Ta8Ag3Au [P1]
functional: EAM (force field)
remark: doubtful: it relaxed to a cell whose proportions differ from the given one's by over 8%
VRH shear modulus G: 50.48 GPa
Hill-averaged Young's modulus: 136.6 GPa
highest Γ-point phonon frequency of the simulation cell: 170.3 1/cm
ΔH$_{mix}$ relative to Ta$_2$Au (C2/m) and Ta$_2$Ag (C2/m): -4.591 meV per atom
Voigt-Reuss-Hill Poisson ratio ν$_{VRH}$: 0.353
isotropic aggregate V$_P$: 3.861 km/s

MgHg$_2$Se$_2$S [P1]
functional: PBEsol
VRH shear modulus G: 14.50 GPa
Hill-averaged Young's modulus: 39.81 GPa
highest Γ-point phonon frequency of the simulation cell: 330.8 1/cm
ΔH$_{mix}$ relative to MgHg$_2$S$_3$ (Cm) and MgHg$_2$Se$_3$ (Cm): -0.050 meV per atom
Voigt-Reuss-Hill Poisson ratio ν$_{VRH}$: 0.373
isotropic aggregate V$_P$: 3.348 km/s

La2NiCuO6 [R-3]
functional: PET-OMat-S (machine-learned potential)
VRH shear modulus G: 55.84 GPa
Hill-averaged Young's modulus: 148.3 GPa
single-crystal elastic constant C11: 220.9 GPa
single-crystal elastic constant C12: 113.1 GPa
single-crystal elastic constant C13: 96.61 GPa
single-crystal elastic constant C33: 241.6 GPa

FrAgSnF$_6$ [P312]
functional: HSE06
VRH shear modulus G: 6.31 GPa
Hill-averaged Young's modulus: 17.02 GPa
single-crystal elastic constant C11: 34.16 GPa
single-crystal elastic constant C12: 23.50 GPa
single-crystal elastic constant C13: 11.79 GPa
single-crystal elastic constant C33: 19.92 GPa

BaSrCa2Cu2N2 [Amm2]
functional: PBEsol
VRH shear modulus G: 27.09 GPa
Hill-averaged Young's modulus: 67.89 GPa
highest Γ-point phonon frequency of the simulation cell: 407.3 1/cm
ΔH$_{mix}$ relative to SrCaCuN (Cmcm) and BaCaCuN (Cmcm): 2.628 meV per atom
Voigt-Reuss-Hill Poisson ratio ν$_{VRH}$: 0.253
isotropic aggregate V$_P$: 4.304 km/s

BaSr$_2$Au$_6$ [P6/mmm]
functional: PBEsol
VRH shear modulus G: 20.12 GPa
Hill-averaged Young's modulus: 54.11 GPa
single-crystal elastic constant C11: 116.2 GPa
single-crystal elastic constant C12: 84.37 GPa
single-crystal elastic constant C13: 36.32 GPa
single-crystal elastic constant C33: 52.79 GPa

SrCaMg4O6 [C2/m]
functional: SevenNet-l3i5 (machine-learned potential)
VRH shear modulus G: 63.07 GPa
Hill-averaged Young's modulus: 159.2 GPa
highest Γ-point phonon frequency of the simulation cell: 564.5 1/cm
Voigt-Reuss-Hill Poisson ratio ν$_{VRH}$: 0.262
isotropic aggregate V$_P$: 7.325 km/s
transverse elastic wave velocity in the polycrystal: 4.158 km/s

SrYCuSe3 [P21/m]
functional: PET-OMat-S (machine-learned potential)
VRH shear modulus G: 25.29 GPa
Hill-averaged Young's modulus: 64.29 GPa
Voigt-Reuss-Hill Poisson ratio ν$_{VRH}$: 0.271
isotropic aggregate V$_P$: 3.960 km/s
transverse elastic wave velocity in the polycrystal: 2.219 km/s
Debye temperature derived from elastic moduli: 249.1 K

MgPtPd$_4$ [Cmmm]
functional: EAM (force field)
VRH shear modulus G: 36.00 GPa
Hill-averaged Young's modulus: 100.2 GPa
Voigt-Reuss-Hill Poisson ratio ν$_{VRH}$: 0.391
isotropic aggregate V$_P$: 4.180 km/s
transverse elastic wave velocity in the polycrystal: 1.768 km/s
Debye temperature derived from elastic moduli: 238.7 K

K$_2$FeRuS$_6$ [R3m]
functional: PET-OMat-S (machine-learned potential)
VRH shear modulus G: 10.52 GPa
Hill-averaged Young's modulus: 28.26 GPa
highest Γ-point phonon frequency of the simulation cell: 387.2 1/cm
ΔH$_{mix}$ relative to KRuS$_3$ (R-3m) and KFeS$_3$ (R-3m): 0.818 meV per atom
Voigt-Reuss-Hill Poisson ratio ν$_{VRH}$: 0.344
isotropic aggregate V$_P$: 3.826 km/s

La3Rh2AgIn3 [P-62m]
functional: PET-MAD-S 1.6 (machine-learned potential)
VRH shear modulus G: 30.36 GPa
Hill-averaged Young's modulus: 80.27 GPa
single-crystal elastic constant C11: 103.7 GPa
single-crystal elastic constant C12: 52.77 GPa
single-crystal elastic constant C13: 62.70 GPa
single-crystal elastic constant C33: 116.5 GPa

AgTeCl$_2$F$_4$ [I4/mmm]
functional: PET-MAD-S 1.6 (machine-learned potential)
VRH shear modulus G: 10.40 GPa
Hill-averaged Young's modulus: 28.81 GPa
highest Γ-point phonon frequency of the simulation cell: 472.7 1/cm
Voigt-Reuss-Hill Poisson ratio ν$_{VRH}$: 0.385